Simulation summary

Sr3Mg2Ag2Bi4 (P-3m1) was studied in PET-OMat-S (machine-learned potential), where its E_form equals -0.57 eV per atom.
Within PBEsol, Cu2Ta (I4/mmm, no. 139) is found to have a volume of 13.5 Å^3/atom.
Within PBEsol, MnCu5Al (P4/mmm) (remark: not the ground state) is found to have a net magnetization of 0.00 μ_B/atom.
Within MACE-MPA-0 (machine-learned potential), CoZrGe (Pnma, no. 62) (under biaxial strain of +1% in the (001) plane) is found to have a strain energy per atom of 2.230 meV/atom and an average in-plane normal stress (+ tensile, − compressive) of 2.240 GPa.
CoIr2Cr (Pmmn, no. 59) was studied in vdW-DF-cx, where its N(E) within ~0.2 eV of EF equals 0.925 states/eV per atom.
NbTl3P2Cl2 (Fmm2, no. 42) was studied in MS2 (remark: doubtful: it includes the strain energy of another functional's geometry), where its E_form equals -0.32 eV per atom.
ordered In0.2Al0.4Ga0.4Sb (P1, no. 1) was studied in r2SCAN, where its volume equals 30.3 Å^3/atom.
Within rev-vdW-DF2, ordered In0.5Al0.5Cl3 (C2, no. 5) (+0.5% strain applied along the [100] axis) is found to have a strong-absorption edge at α = 10 × 10⁴ cm⁻¹ of 3.929 eV, a reflectivity at 589 nm of 11.33 %, a RI at 589 nm of 2.015, an imaginary part of the refractive index at 589 nm of 0.000, a RI at 193 nm of 2.237 and an imaginary part of the refractive index at 193 nm of 0.403.